Computed values

compound	case	method	remark	adsorption energy relative to the isolated gas-phase atom (positive = exothermic) [eV]
one Rh adatom on Cl/Si(100)-(2×1) with Cl–Si–Si–Cl dimers	any adsorbate–surface reaction included	r2SCAN+rVV10	this method missed its lab check; an atom lies within the surface; it reacts with the surface, and a lower structure may well be missing	4.95
single W adatom on a WSe₂ monolayer	non-reacted adsorption configuration	DFT (PBEsol)	the same calculation in r2SCAN+rVV10 missed its lab check; rests on an intact structure that is metastable against reacting with the surface	1.54
single Ir adatom on α-cristobalite SiO2(101) with 4.9 Cl per nm²	non-reacted adsorption configuration	r2SCAN+rVV10	this method missed its lab check; rests on an intact structure that is metastable against reacting with the surface	1.60
a single In adatom on TiN(111), with a full layer of O in the places of the next N	unreacted with the surface	RPBE	the same calculation in r2SCAN+rVV10 missed its lab check; an idealized termination	2.19
isolated Rh adatom on Ti(0001)	non-reacted adsorption configuration	DFT (PBEsol)	the same calculation in r2SCAN+rVV10 missed its lab check; includes a change of the slab's own moment; the program warned about an electronic state; the slab's magnetism may be an artefact	7.66
a single Ti adatom on monolayer WS2	unreacted with the surface	DFT (PBEsol)	the same calculation in r2SCAN+rVV10 missed its lab check	2.51
single Mo adatom on hydroxylated α-Al2O3(0001), with 15.3 bridging OH per nm²	non-reacted adsorption configuration	DFT (PBEsol)	the same calculation in r2SCAN+rVV10 missed its lab check; rests on an intact structure that is metastable against reacting with the surface	0.43